DFT results

* ZnAg2GeTe4 (space group I-4, #82): r2SCAN with the gap of HSE06, with independent particles highest principal long-wave refractive index 3.26, energy of the single oscillator that stands for its dispersion 2.5 eV
* Ca2K2Si2O7 (space group P-31m, #162): r2SCAN with the gap of HSE06, with independent particles highest principal long-wave refractive index 1.66, energy of the single oscillator that stands for its dispersion 12.8 eV
* Y2CaGe4O12 (space group Cmme, #67): r2SCAN with the gap of HSE06, with independent particles highest principal long-wave refractive index 1.78, energy of the single oscillator that stands for its dispersion 11.3 eV
* silver metasilicate (Ag2SiO3) (space group P212121, #19): r2SCAN with the gap of HSE06, with independent particles highest principal long-wave refractive index 2.02, energy of the single oscillator that stands for its dispersion 7.0 eV
* ZrSr6O8 (space group Fm-3m, #225): r2SCAN with the gap of HSE06, with independent particles highest principal long-wave refractive index 1.81, energy of the single oscillator that stands for its dispersion 9.8 eV
* wolframite-type scandium orthotantalate: r2SCAN with the gap of HSE06, with independent particles highest principal long-wave refractive index 2.12, energy of the single oscillator that stands for its dispersion 9.3 eV
* AlMg2AgTe4 (space group I-42m, #121): r2SCAN with the gap of HSE06, with independent particles highest principal long-wave refractive index 2.47, energy of the single oscillator that stands for its dispersion 5.3 eV
* TaNaN2 (space group R-3m, #166): r2SCAN with the gap of HSE06, with independent particles highest principal long-wave refractive index 2.89, energy of the single oscillator that stands for its dispersion 5.0 eV
* gamma-GaSe (space group R3m): r2SCAN with the gap of HSE06, with independent particles highest principal long-wave refractive index 2.71, energy of the single oscillator that stands for its dispersion 5.6 eV
* Ag2BaTe2 (space group Pnma, #62), gap: G0W0: r2SCAN with the gap of G₀W₀@r2SCAN, with independent particles highest principal long-wave refractive index 2.99, energy of the single oscillator that stands for its dispersion 3.8 eV
* Al2SiTe (space group I-42d): r2SCAN with the gap of HSE06, with independent particles highest principal long-wave refractive index 3.07, energy of the single oscillator that stands for its dispersion 4.3 eV
* TiAlCsO4 (space group Imm2, #44): r2SCAN with the gap of HSE06, with independent particles highest principal long-wave refractive index 1.70, energy of the single oscillator that stands for its dispersion 10.3 eV
* Nb3Ca2LiO10 (space group P21/c, #14): r2SCAN with the gap of HSE06, with independent particles highest principal long-wave refractive index 2.07, energy of the single oscillator that stands for its dispersion 8.7 eV
* In2C3N6 (space group R-3c, #167): r2SCAN with the gap of HSE06, with independent particles highest principal long-wave refractive index 2.38, energy of the single oscillator that stands for its dispersion 6.9 eV
* ordered Ge0.125Si0.875 (space group P-43m, #215): r2SCAN with the gap of HSE06, with independent particles highest principal long-wave refractive index 3.36, energy of the single oscillator that stands for its dispersion 4.4 eV
* WLaBO6 (space group P21, #4), gap: G0W0: r2SCAN with the gap of G₀W₀@r2SCAN, with independent particles highest principal long-wave refractive index 1.90, energy of the single oscillator that stands for its dispersion 11.0 eV
* SrPbGeO4 (space group P212121): r2SCAN with the gap of HSE06, with independent particles highest principal long-wave refractive index 1.97, energy of the single oscillator that stands for its dispersion 8.3 eV
* orthorhombic MgSiN2 (space group Pna21), gap: HSE06: r2SCAN with the gap of HSE06, with independent particles highest principal long-wave refractive index 1.98, energy of the single oscillator that stands for its dispersion 10.3 eV
* Ruddlesden-Popper Zr3Ba4S10 (space group I4/mmm, #139): r2SCAN+rVV10 with the gap of HSE06, with independent particles highest principal long-wave refractive index 2.69, energy of the single oscillator that stands for its dispersion 4.2 eV
* Cs2SiSe3 (space group C2/m, #12): r2SCAN+rVV10 with the gap of HSE06, with independent particles highest principal long-wave refractive index 2.07, energy of the single oscillator that stands for its dispersion 6.8 eV
* SnO2 (space group P3121): r2SCAN with the gap of HSE06, with independent particles highest principal long-wave refractive index 1.83, energy of the single oscillator that stands for its dispersion 7.8 eV
* Y4Ra3O9 (space group R32, #155): r2SCAN with the gap of HSE06, with independent particles highest principal long-wave refractive index 1.99, energy of the single oscillator that stands for its dispersion 9.1 eV
* TlNbB2O6 (space group Pna21): r2SCAN with the gap of HSE06, with independent particles highest principal long-wave refractive index 1.95, energy of the single oscillator that stands for its dispersion 8.3 eV
* aluminium monoselenide (AlSe) (space group R3m, #160): r2SCAN with the gap of HSE06, with independent particles highest principal long-wave refractive index 2.57, energy of the single oscillator that stands for its dispersion 5.5 eV